DFT results

Al3CuLi4O8 (R-3m, rhombohedral) was studied in DFT-r2SCAN, where its enthalpy of formation equals -2.5 eV atom⁻¹.